At the r2SCAN+rVV10 shifted to the HSE06 gap level, CsKSeS (space group P3m1) shows a refractive index at 589 nm (across c) of 1.82 and a refractive index at 589 nm (along c) of 2.10.

According to r2SCAN, Sr₂Cu₃Ga₄Ge (space group P4̄m2) has a mean Bader basin volume (Sr) of 18.3 Å³, a mean Bader basin volume (Cu) of 18.1 Å³, a mean Bader basin volume (Ga) of 19.5 Å³ and a mean Bader basin volume (Ge) of 22.4 Å³.

At the r2SCAN level, Y₂NpPuO₈ (space group Pmmm) shows an electron density of states mass of 3.1 m_e, an effective density of conduction states at 300 K of 1.4e+20 per cm³, a distance to the next conduction band of its spin of 0.01 eV, a distance to the conduction bottom of the other spin of 0.82 eV, a hole mass of 1.2 m_e and a hole density of states mass of 1.7 m_e.

At the r2SCAN level, Ba8In2Bi (space group C2/m) shows a sizes of spin moments (with spin-orbit coupling, Ba) of 0.11 μB and a net spin moment (with spin-orbit coupling) of 2.92 μB per formula unit.

At the r2SCAN level, the 119Sn Mössbauer spectrum of ScHfAg2Sn2 (space group P3m1) shows a mean isomer shift against CaSnO3 or SnO2 of 1.61 mm/s.

At the r2SCAN+U+rVV10 level, FeClF₆ (space group P2₁) shows a mean Bader charge (Fe) of 2.16 e, a mean Bader charge (Cl) of 1.36 e and a mean Bader charge (F) of -0.59 e.

At the r2SCAN+rVV10 level, CsYMnTe3 (space group Cmcm) shows a sizes of spin moments (with spin-orbit coupling, Mn) of 4.26 μB.

According to r2SCAN, Mg₅Ag₆Ge (space group Immm) has a mean Bader basin volume (Mg) of 6.2 Å³, a mean Bader basin volume (Ag) of 27.2 Å³ and a mean Bader basin volume (Ge) of 20.4 Å³.

At the r2SCAN level, the 237Np Mössbauer spectrum of Np₂Se₅ (space group P4₂/nmc) shows an isomer shift against NpAl2 (Np) of 19 mm/s.

According to r2SCAN+rVV10, NbBr₂Cl₂ (space group Immm) has a mean electron mass of 2.90 m_e.

According to r2SCAN, Sc₃Au₁₁ (space group Immm) has a reflectance (450 nm) of 45 %, a reflectance (550 nm) of 51 %, a reflectance (633 nm) of 58 % and a reflectance (650 nm) of 59 %.

At the r2SCAN+rVV10 level, Ba₂Pt₄InBi₃ (space group P4̄m2) shows a colour CIELAB (L*) of 77, a colour CIELAB (a*) of 4, a colour CIELAB (b*) of 12 and a colour CIELAB (C*) of 12.